DFT results

At the r²SCAN level, K2AgP4O12 [Cc] shows a 3p orbital population per K atom (occupied states) of 6.0, a band center ε_3p − E_VBM of occupied K states of -11.26 eV, a 4d orbital population per Ag atom (occupied states) of 9.4, a band center ε_4d − E_VBM of occupied Ag states of -2.50 eV, a 3p orbital population per P atom (occupied states) of 1.1 and a band center ε_3p − E_VBM of occupied P states of -6.22 eV.